DFT-PBEsol run on NaH6PO6 [P212121], at 7.5 GPa (remark: without LO-TO splitting) finished: top zone-centre optical mode = 3505 cm^-1
DFT-PBEsol run on Cu2ZnBr2I2 [P1] finished: hole effective mass (harmonic mean over directions) = 0.623 m_0, shear modulus (VRH average) = 12.20 GPa, isotropic Young's modulus in the Voigt–Reuss–Hill (VRH) scheme = 31.49 GPa, Poisson's ratio νH in the Hill approximation = 0.291, isotropic aggregate VP = 2.794 km/s
PBEsol+DMFT run on MnBeZn2S4 [I-42m], at the lattice parameters of MgBeZn2S4 finished: largest paramagnetic-state d-shell local moment at long times = 4.789 μ_B, highest instantaneous on-site magnetic moment of the d electrons = 4.811 μ_B
DFT-PBEsol run on Ag2LaSbTe3S [Pm], at the lattice parameters of Na2LaSbTe3S finished: me* = 0.30 m_0
rVV10 run on ordered PbS0.5Se0.5 [R3m] finished: V/N = 29.6 A^3/atom
DFT-PBEsol run on Ge2MoTe4 [C2/m] finished: V/N = 26.1 A^3/atom
DFT-HSE06 run on Sc2Y2GaSb5 [R-3m] finished: DOS within ~0.2 eV of EF = 0.377 states/eV per atom
SevenNet-0 (machine-learned potential) run on NaGdRuH6 [F-43m] (remark: without LO-TO splitting) finished: top zone-centre optical mode = 1826 cm^-1